DFT results

Crystal, Space group, Functional, C13 [GPa], C33 [GPa], C44 [GPa], Poisson's ratio (Voigt–Reuss–Hill average), v_L (polycrystal) [km/s], "Speed of sound (shear waves, polycrystal) [km/s]"
KLiCdS₂, #156, PBEsol, 21.02, 58.17, 21.56, 0.261, 4.431, 2.521
Lu₂SbTe, #123, r2SCAN, 17.00, 176.0, 25.45, 0.256, 3.692, 2.116